## Ge1 Li8 O8 Si1 [Amm2, no. 38]
GGA-PBE results
remark: doubtful
direction-averaged hole mass m$_h$ (harmonic mean): 2.999 m₀

## Al1 Ga1 In6 S8 [Amm2, no. 38]
MACE-MPA-0 (machine-learned potential) results
volume: 27 Å^3/atom

## O6 Te1 W1 [R-3, no. 148], +3% biaxial strain in the (0001) plane
GGA-PBE results
E$_{strained}$ − E$_{unstrained}$: 6.528 meV/atom
average in-plane stress (tensile positive): 3.106 GPa

## ordered Hf$_{0.25}$Ti$_{0.75}$N [Cmmm, no. 65]
r²SCAN results
volume: 10 Å^3/atom